r2SCAN+rVV10 gives the reaction O-H* + MoO2Cl2 → O-MoO2Cl* + HCl at a full inhibitor layer of 2,2,6,6-tetramethyl-3,5-heptanedione (enol) (bound by Hthd + OH* → C11H19O2* + H2O; 1.4 per nm²) on non-crystalline SiO2 with 4.1 surface OH groups per square nanometer (1.45 nm² cell) (remark: one patch of a glass that a learned potential made; the reference layer relaxed to a lower form; the slab has a lower form) a length of the reacting H–Cl bond in the transition-state structure of 1.53 Å, a length of the reacting Mo–O bond in the transition-state structure of 2.02 Å, a length of the reacting O–H bond in the transition-state structure of 1.24 Å and a length of the reacting Mo–Cl bond in the transition-state structure of 2.94 Å.
r2SCAN-D4//ωB97X-D3(BJ) predicts that the gas-phase dissociative electron attachment e⁻ + TiCp(NH2)2 → TiCp(NH2) + NH2⁻ (remark: not checked against measurements) has a thermodynamic energy threshold E_thr at 0 K of 3.29 eV.
HSE06 on r2SCAN geometries gives an O atom (bonded to 1 In, 1 Ga and 1 Zn; to 2 In, 1 Ga and 1 Zn without the defect; 3.51 Å from the defect) at interstitial H (charge -1; as a hydroxyl; nearest metals Zn at 2.5 Å, Zn at 2.6 Å, Ga at 2.7 Å, Zn at 2.8 Å and Ga at 3.2 Å) in amorphous InGaZnO4 quenched at 3 K/ps (remark: such values missed their lab check; a learned potential made the glass; metals trap two of the electrons, and in HSE06 such forms are almost never as stable as charge +1; includes a lasting rearrangement of the glass) a C_Q(¹⁷O) of 4.89 MHz.
r2SCAN+rVV10 predicts that CF4/Rh(111), clean surface (coverage 1.01 per nm², intact) has an E_def,surf of 0.00 eV, an adsorbate distortion energy of 0.00 eV, an interaction energy between the distorted adsorbate and distorted surface of -0.27 eV, a non-local dispersion part of the adsorption energy of -0.20 eV, a change in zero-point vibrational energy on adsorption of 0.01 eV and a harmonic wavenumber of the highest-frequency adsorbate mode of 1244 cm-1.
r2SCAN+rVV10 gives P42/nmc Hf0.5Zr0.5O2 containing 3.12 cation% La, 3.12 cation% Sc and compensating vacancies on 1.56% of O sites (stress-free, one quasi-random Hf15Zr15LaScO63 cell) (remark: this method missed its lab check; the tetragonal cell is distorted, and is tetragonal only on average) an E − E_Pca2_1 of 26.0 meV per formula unit.
r2SCAN+rVV10 gives the polar Pca2₁ phase of HfO2 with 3.12 cat.% Sr and compensating vacancies on 1.56% of O sites ((111) film at -1% biaxial strain, one quasi-random Hf31SrO63 cell, uniform polarization reversal with oxygen crossing the cation planes, through Pbcm) an anion switching displacement relative to the cations (mean) of 0.665 Å and an average effective charge carried by an anion during switching of -2.04 e.
ωB97M-V//ωB97X-D3(BJ) gives gaseous RhF2(OH)⁺ (doublet, cation of: difluoro(hydroxo)rhodium) (remark: a ground state's spin is unsure) a quartet-state electronic energy with respect to the doublet state of 0.12 eV.
rev-vdW-DF2 predicts that the reaction Al(Me-amd)(CH3)2* → Al(Me-amd)(CH3)* + CH3* on Ru(10-11) (Me-amd: N,N'-dimethylacetamidinate) (remark: this method puts whole depositions too far uphill) has a ΔE of reaction with adsorbates at infinite separation of -0.85 eV.
transition-state theory on RPBE//r2SCAN+rVV10 predicts that the reaction N-Si(SiCl3)Cl2* + H → N-Si(SiCl3)Cl* + HCl (ligand's removal by a hydrogen atom; following N-H* + Si2Cl6 → N-Si(SiCl3)Cl2* + HCl; the grafted Si is bonded to one NH of the surface; SiCl3 = trichlorosilyl) on β-Si3N4(0001) with 6.0 NH2 and 6.0 NH per nm² (1.50 nm² cell) (remark: not checked against measurements) has a log10 of the gas-surface reaction rate in s⁻¹ per free site at a reactant gas pressure of 1 Torr and 100 °C of -0.2, a log10 of the gas-surface reaction rate in s⁻¹ per free site at a reactant gas pressure of 1 Torr and 200 °C of 1.0, a log10 of the gas-surface reaction rate in s⁻¹ per free site at a reactant gas pressure of 1 Torr and 300 °C of 1.7 and a log10 of the gas-surface reaction rate in s⁻¹ per free site at a reactant gas pressure of 1 Torr and 400 °C of 2.3.
HSE06 on r2SCAN geometries (VASP) gives Sb on Si's site at the extrinsic stacking fault on (111) in Si (Fd-3m) (charge 0, with its carrier, as in a heavily doped crystal, relative to its site in the bulk) (remark: not checked against measurements; the cell has little or no gap) an E_site at d = 1.2 Å from the fault center (cubic layer) of 0.002 eV, a segregation energy in a hexagonally stacked layer 2.0 Å from the fault centre of -0.028 eV and a segregation energy in a hexagonally stacked layer 4.3 Å from the fault centre of -0.032 eV.
LAK ΔSCF on r2SCAN geometries gives an O atom (bonded to 3 Hf at 2.06 to 2.11 Å; 4.9 Å into the monoclinic HfO2(001) from the electrode's outer plane) in a stack of Ti3AlC–monoclinic HfO2–Ti3AlC junction with all three layers (001)-oriented (remark: atoms' shifts narrowly missed their lab check; one small model of the interface; the stack's own moments are left out; the shift's zero is unsure by a few tenths of an eV) a ΔBE(O 1s) vs. the mean in monoclinic HfO2(001) at 3–5.5 Å from the metal of 0.03 eV.
ωB97X-D3(BJ) predicts that gaseous Te(OH)(OMe) (name: hydroxo(methoxo)tellurium) has a Hirshfeld charge of the tellurium atom of 0.32 e, a net Hirshfeld charge of the hydroxide ligand of -0.15 e and a charge on the MeO ligand from Hirshfeld population analysis of -0.17 e.
PBE0-D3(BJ) on r2SCAN+rVV10 geometries predicts that the reaction Si-O + HCl → Si-Cl + H-O of one molecule with one Si-O bond in SiO2 glass with six Si atoms per OH group (represented by Si36O75H6) (mean over 3 typical bonds) (remark: barely checked against measurements; the glass is a bond-switching model; probably about 0.2 eV too low, to judge by coupled cluster on molecules; at some sites the attacked bond doesn't fully break; at some sites it includes a lasting rearrangement of the glass) has a ΔE‡ (relative to the separated gas molecule and glass) of 1.70 eV.
r2SCAN-D4//ωB97X-D3(BJ) predicts that the gas-phase dissociative ionization e⁻ + Hf(NMe2)(OH) → Hf(NMe2)⁺ + OH + 2 e⁻ (remark: not checked against measurements) has a thermodynamic energy threshold E_thr at 0 K of 11.29 eV.
LAK on r2SCAN geometries gives an O atom (bonded to 3 In and 1 Zn; 3.30 Å from the defect) at an O vacancy (charge 0; the missing O was bonded to 1 In and 2 Zn; nearest metals In at 1.2 Å, Zn at 2.3 Å, Zn at 2.4 Å, In at 3.0 Å and Zn at 3.1 Å) in amorphous multicomponent oxide with In, Ga and Zn cations in a mole ratio of 2:1:3 (remark: such values missed their lab check; a learned potential made the glass; includes a lasting rearrangement of the glass) a C_Q(¹⁷O) of 5.09 MHz.
rev-vdW-DF2 predicts that SiI4 adsorbate on the silicon-terminated (111) face of TiSi2 in the C54 structure has a ΔZPE_ads of 0.01 eV, a net Bader charge of the adsorbate of -0.13 e, a work function change upon adsorption at one adsorbate per 1.36 nm² of -0.17 eV and a highest adsorbate normal-mode frequency (harmonic approximation) of 380 cm-1.
HSE06 ΔSCF on r2SCAN+rVV10 geometries gives a C atom (bonded to O and 2 C, and to O of the surface) of intact adsorbed acetylacetone (enol) on clean (-111)-oriented monoclinic ZrO2 surface (coverage 0.75 per nm²) (remark: its lab check passed, but had no case like this; at best metastable, as a reacted form is lower) an E_B(C 1s) (adsorbate-free surface E_vac = 0, calibrated to one experimental line) of 293.10 eV.
optB88-vdW//rev-vdW-DF2 gives SiCl adlayer on the Co(0001) surface (0.85 nm² cell) (remark: not checked against measurements) an adsorbate formation energy, averaged over all adsorbates at 1.2/nm², with respect to SiH4(g), HCl(g) and H2(g) of -1.94 eV, an adsorbate formation energy, averaged over all adsorbates at 4.7/nm², with respect to SiH4(g), HCl(g) and H2(g) of -2.04 eV, an adsorbate formation energy, averaged over all adsorbates at 5.9/nm², with respect to SiH4(g), HCl(g) and H2(g) of -2.03 eV, an adsorbate formation energy, averaged over all adsorbates at 7.1/nm², with respect to SiH4(g), HCl(g) and H2(g) of -2.05 eV, an adsorbate formation energy, averaged over all adsorbates at 9.4/nm², with respect to SiH4(g), HCl(g) and H2(g) of -1.86 eV and an adsorbate formation energy, averaged over all adsorbates at 10.6/nm², with respect to SiH4(g), HCl(g) and H2(g) of -1.71 eV.
r2SCAN+rVV10//rev-vdW-DF2 predicts that CH2 adsorbed on Al/Co-terminated CoAl(110) (remark: the same calculation in rev-vdW-DF2 missed its lab check; the slab's lower magnetic state isn't used) has a formation energy (reference species: CH4(g), H2(g)) of 0.69 eV.
HSE06 + transition-state theory with r2SCAN prefactors gives oxygen vacancy in amorphous In–Zn–O (In:Zn = 1:5) (mean over samples) (remark: a learned potential made the glass; not checked against measurements) a log10 of the effective defect diffusivity in cm²/s at 100 °C, Fermi level at the conduction band minimum, including trapping at charge 0 of -18.3, a log10 of the effective defect diffusivity in cm²/s at 200 °C, Fermi level at the conduction band minimum, including trapping at charge 0 of -14.7, a log10 of the effective defect diffusivity in cm²/s at 300 °C, Fermi level at the conduction band minimum, including trapping at charge 0 of -12.3 and a log10 of the effective defect diffusivity in cm²/s at 400 °C, Fermi level at the conduction band minimum, including trapping at charge 0 of -10.6.
RPBE + dilute-defect thermodynamics with r2SCAN vibrations predicts that interstitial Al in Pt2Al3 (P-3m1) (in an open site, not as a dumbbell, lowest such form found) (remark: not checked against measurements) has a log10 of the equilibrium defect concentration per lattice site at 400 °C in the stoichiometric crystal of -9.8, a log10 of the equilibrium defect site fraction (per lattice site) at 400 °C, 0.2 at.% Al excess of -6.1 and a log10 of the equilibrium defect site fraction (per lattice site) at 400 °C, 0.2 at.% Pt excess of -14.7.
rev-vdW-DF2 gives the dissociation of adsorbed WOF into adsorbed WO and F on W(110) (remark: this method missed its lab check) a barrier height from the adsorbed reactant to the transition state of 1.25 eV.
LC-ωPBE-D3(BJ)/SMD//B3LYP-D4 gives the aqueous Si(NH2)3-CH2SiH3 + HF reaction (Si–C cleavage, SiCN cluster model) (3 further explicit waters, etchant at 1 mol/L, associative path) (remark: this method missed its lab check; probably overstates the barrier, as another protonated group would leave first) an overall free-energy barrier ΔG‡ (25 °C, largest climb from the reactants or any earlier minimum, even an off-pathway one) of 139.9 kJ mol⁻¹ and a lg(k/s⁻¹) per bond from Eyring theory at 25 °C and c(etchant) = 1 mol/L of -11.7.
HISS + transition-state theory with a kT/h prefactor gives an Al3≡N• dangling bond near the Al2O3/Al0.25Ga0.75N(0001) interface (1.1 Å into the Al0.25Ga0.75N from interface 2, the N face, (000-1), of Al0.25Ga0.75N against Al2O3, total charge +1, reaction: among the atoms of N-H + H on an anion, a step that breaks N-H, Al-O and O-H and forms N-H and O-H) (remark: one path at one site in one model; a more direct path may be much lower; not checked against measurements) an order of magnitude, log10(k/s⁻¹), of the forward rate with zero-point vibrational energy correction at 125 °C of -11.8, an order of magnitude, log10(k/s⁻¹), of the forward rate with zero-point vibrational energy correction at 400 °C of -1.4, a log10(k_rev/s⁻¹) with zero-point energy correction at 125 °C of -0.5 and a log10(k_rev/s⁻¹) with zero-point energy correction at 400 °C of 5.2.